Within GGA-PBEsol, Pb$_{2}$ZnSe$_{3}$ [No. 9] (remark: without LO-TO splitting) is found to have a top zone-centre optical mode of 206 cm^-1.

Within r²SCAN, LaNiO2 [P4/mmm] (-2.4% biaxial strain in the (001) plane, other dimensions held) is found to have a total magnetic moment per atom of 0.23 μB per atom.

Within HSE06, Ti2NbZn [I4/mmm] is found to have a computed E$_{g}$ of 0.00 eV.

SnPbGe$_{2}$Te$_{6}$ [No. 149] ((0001)-plane biaxial strain: +0.5%) was studied in LDA, where its electronic density of states near the Fermi level (within about 0.2 eV) equals 0.383 states/eV per atom, its E$_{strained}$ − E$_{unstrained}$ equals 0.339 meV atom⁻¹ and its mean in-plane stress (negative in compression) equals 0.323 GPa.

Within SevenNet-l3i5 (machine-learned potential), PbBiO2F [P21/m] (remark: without LO-TO splitting) is found to have a top zone-centre optical mode of 443 cm^-1.

PtZnAgSb [No. 216] was studied in GGA-PBEsol, where its V/N equals 17.5 A^3/atom.

Within r2SCAN+D3(BJ)-ATM+SOC, In$_{4}$Al$_{3}$N$_{7}$ [No. 160] is found to have a computed E$_{g}$ of 0.78 eV.

Cs$_{2}$PbCl$_{4}$Br$_{2}$ [No. 139] (using the Cs$_{2}$GeCl$_{4}$Br$_{2}$ cell parameters) was studied in GGA-PBEsol (remark: without LO-TO splitting), where its top zone-centre optical mode equals 247 cm^-1.